First-principles data

rutile TiO<sub>2</sub> with 1 Ti replaced by Mg and 1 oxygen vacancy in a supercell of 8 formula units, lowest-energy config. found, (101) film strained to match IrO<sub>2</sub>, s.g. P1, ideal rutile axes, monodomain, 0 K, const. strain; DFT (LDA) (remark: the same calculation in r2SCAN+rVV10 missed its lab check; for one orientation of the dopants; the cell is polar, so this may be a frozen ferroelectric's response; undoped rutile TiO2 comes out much too soft); mean static relative permittivity: 65.1; out-of-plane static dielectric constant: 71.2; static dielectric tensor component ε<sub>aa</sub>: 62.3; total (electronic + ionic) dielectric constant along b: 54.8; total (ionic + electronic) dielectric constant in the c direction: 78.2
isolated neutral Ge–Se diatomic system, lowest-lying state found, classical elastic scattering, repulsive part of the interaction, vs. relative kinetic energy; scalar-relativistic ωB97M-V (remark: not checked against measurements); diffusion cross section at 100 eV: 3.90 Å²; diffusion cross section at 300 eV: 2.44 Å²; diffusion cross section at 1000 eV: 1.37 Å²; diffusion cross section at 3000 eV: 0.709 Å²
copper dialuminide (I4/mcm), I<sub>i</sub>, alternative low-energy site, I kicks out a host Al atom and occupies its site, coordinated by 4 Cu and 12 Al, 0.18 Å from the nearest ideal Al position, with host Al displaced off-lattice; DFT (r2SCAN) (remark: rough, from a coarse k-mesh); V<sub>rel</sub>: 42.6 Å³
Zr2Si (I4/mcm), stoichiometric crystal; r2SCAN + transition-state theory with r2SCAN vibrations (remark: this method missed its lab check on diffusion in compounds; a lower path may exist); in-plane (basal) diffusion activation energy Q of Si at 300 °C (net atomic transport, not tracer): 5.33 eV; log10[D_Si (cm² s⁻¹)] for net mass transport, not tracer diffusion, at 100 °C, ⊥ c: -71.5; log10[D_Si (cm² s⁻¹)] for net mass transport, not tracer diffusion, at 300 °C, ⊥ c: -46.4; log10[D_Si (cm² s⁻¹)] for net mass transport, not tracer diffusion, at 400 °C, ⊥ c: -39.4; in-plane (basal) D<sub>0</sub> for net mass transport of Si, non-tracer: 3 cm²/s; basal-plane activation volume ΔV* of the net-transport diffusion coefficient of Si (not the tracer coefficient): 0.52 atomic volumes